DFT results

Q: What does LDA give for ordered Si₀.₇₅Ge₀.₂₅S₂ (space group P1) (remark: doubtful: it includes the strain energy of another functional's geometry)?
A: The energy of mixing from SiS2 and GeS2 in the P21/c structure is 0.549 meV/atom.

Q: What does r²SCAN give for ordered Si₀.₅Ge₀.₅S₂ (space group P2₁) (remark: doubtful: it includes the strain energy of another functional's geometry)?
A: The energy of mixing from SiS2 and GeS2 in the P21/c structure is 0.160 meV/atom.